First-principles data

anatase TiO2(101) covered with 10.3 F per nm², reaction Ti* + 4 F* + 3 Ga(NMe2)3(g) → Ti vacancy + TiF(NMe2)3(g) + 3 GaF(NMe2)2(g) at a top Ti atom (originally bonded to 4 O and 2 F), periodic surface cell, 1.16 nm² in area; ωB97M-V//r2SCAN+rVV10 (remark: r2SCAN+rVV10 missed its lab check on which materials etch); overall reaction energy per removed atom: 4.34 eV
ScF3(100) slab at its fivefold-coordinated site, reaction Sc* + 3 F* + 2 Zn(C2H5)2(g) → Sc vacancy + ScF(C2H5)2(g) + 2 ZnF(C2H5)(g) at a top Sc atom (originally bonded to 5 F), periodic surface cell, 1.62 nm² in area; rev-vdW-DF2//r2SCAN+rVV10 (remark: r2SCAN+rVV10 missed its lab check on which materials etch; includes a rearrangement of the surface; the vacancy's form may be peculiar to r2SCAN+rVV10); overall reaction energy per removed atom: 7.68 eV
CrF3(01-12) slab at its fivefold-coordinated site, reaction Cr* + 3 F* + HCl(g) → Cr vacancy + CrF2Cl(g) + HF(g) at a top Cr atom (originally bonded to 5 F), periodic surface cell, 1.27 nm² in area; HSE06-D3(BJ)//r2SCAN+rVV10 (remark: r2SCAN+rVV10 missed its lab check on which materials etch; includes a rearrangement of the surface); overall reaction energy per removed atom: 5.64 eV
SnF4(001) slab, reaction Sn* + 4 F* + CF3COOH(g) → Sn vacancy + SnF3(CF3COO)(g) + HF(g) at a top Sn atom (originally bonded to 6 F), periodic surface cell, 1.65 nm² in area; HSE06-D3(BJ)//r2SCAN+rVV10 (remark: r2SCAN+rVV10 missed its lab check on which materials etch); overall reaction energy per removed atom: 4.02 eV
beta-PbF2 (111), reaction Pb* + 2 F* + H(Me2amd)(g) → Pb vacancy + PbF(Me2amd)(g) + HF(g) (Me2amd = N,N'-dimethylacetamidinate) at a top Pb atom (originally bonded to 7 F), periodic surface cell, 1.35 nm² in area; r2SCAN+rVV10 (remark: this method missed its lab check on which materials etch; may include a rearrangement of the surface; the vacancy's form may be peculiar to r2SCAN+rVV10); overall reaction energy per removed atom: 2.90 eV
bare (100) facet of NiO, reaction Ni* + 2 Htfac(g) → Ni vacancy holding 2 H + Ni(tfac)2(g) (tfac = trifluoroacetylacetonate) at a top Ni atom (originally bonded to 5 O), periodic surface cell, 1.38 nm² in area; HSE06-D3(BJ)//r2SCAN+rVV10 (remark: r2SCAN+rVV10 missed its lab check on which materials etch; another spin state is close in energy); overall reaction energy per removed atom: 0.37 eV
ZrO2(-111) (monoclinic, fluorinated surface, 18.0 F/nm²), reaction Zr* + 4 F* + CH3COOH(g) → Zr vacancy + ZrF3(CH3COO)(g) + HF(g) at a top Zr atom (originally bonded to 6 F; already out on the surface, 6.4 Å from its lattice site), reconstructed surface, 1.33 nm² cell; ωB97M-V//r2SCAN+rVV10 (remark: r2SCAN+rVV10 missed its lab check on which materials etch; the surface has many rebuilt forms, and lower ones may exist; the surface is metastable, as it has a lower form); overall reaction energy per removed atom: 2.63 eV
bare (111) facet of CuO, reaction Cu* + 2 HCl(g) + PMe3(g) → Cu vacancy holding 2 H + CuCl2(PMe3)(g) at a top Cu atom (originally bonded to 3 O), periodic surface cell, 1.39 nm² in area; HSE06-D3(BJ)//r2SCAN+rVV10 (remark: not checked against measurements; another spin state is close in energy; r2SCAN+rVV10 distorts this crystal's cell); overall reaction energy per removed atom: -2.19 eV
MgF2(110) slab, reaction Mg* + 2 F* + 2 H2O(g) → Mg vacancy + Mg(OH)2(g) + 2 HF(g) at a top Mg atom (originally bonded to 5 F), periodic surface cell, 1.58 nm² in area; RPBE//r2SCAN+rVV10 (remark: r2SCAN+rVV10 missed its lab check on which materials etch); overall reaction energy per removed atom: 5.78 eV
ZnF2 bulk [P42/mnm], etch reaction ZnF2(s) + CH3COOH(g) → ZnF(CH3COO)(g) + HF(g); r2SCAN+rVV10; overall reaction energy per removed atom: 2.64 eV
CdF2(111), reaction Cd* + 2 F* + 2 SiCl4(g) → Cd vacancy + CdCl2(g) + 2 SiFCl3(g) at a top Cd atom (originally bonded to 7 F), 1.50 nm² cell; r2SCAN+rVV10 (remark: this method missed its lab check on which materials etch); overall reaction energy per removed atom: 2.04 eV
LaCl3 bulk [P63/m], etch reaction LaCl3(s) + HBr(g) → LaCl2Br(g) + HCl(g); rev-vdW-DF2//r2SCAN+rVV10 (remark: only r2SCAN+rVV10 has a lab check's verdict); overall reaction energy per removed atom: 3.15 eV
clean α-Al2O3(0001), reaction Al* + 3 HCl(g) + DME(g) → Al vacancy holding 3 H + AlCl3(DME)(g) (DME = 1,2-dimethoxyethane) at a top Al atom (originally bonded to 3 O), periodic surface cell, 1.37 nm² in area; HSE06-D3(BJ)//r2SCAN+rVV10 (remark: not checked against measurements); overall reaction energy per removed atom: -2.60 eV
a-HfF4, reaction Hf* + 4 F* + 4 Zn(C2H5)2(g) → Hf vacancy + Hf(C2H5)4(g) + 4 ZnF(C2H5)(g) at a top Hf atom (originally bonded to 6 F), periodic surface cell, 1.39 nm² in area; RPBE//r2SCAN+rVV10 (remark: r2SCAN+rVV10 missed its lab check on which materials etch; one site of one small amorphous model); overall reaction energy per removed atom: 5.72 eV
MgCl2(10-14) slab, reaction Mg* + 2 Cl* + 2 CH3SH(g) → Mg vacancy + Mg(SCH3)2(g) + 2 HCl(g) at a top Mg atom (originally bonded to 5 Cl), periodic surface cell, 1.56 nm² in area; rev-vdW-DF2//r2SCAN+rVV10 (remark: r2SCAN+rVV10 missed its lab check on which materials etch); overall reaction energy per removed atom: 4.77 eV
AlF3 bulk [R-3c], etch reaction AlF3(s) + 3 Htfac(g) → Al(tfac)3(g) + 3 HF(g) (tfac = trifluoroacetylacetonate); ωB97M-V//r2SCAN+rVV10 (remark: only r2SCAN+rVV10 has a lab check's verdict); overall reaction energy per removed atom: 1.76 eV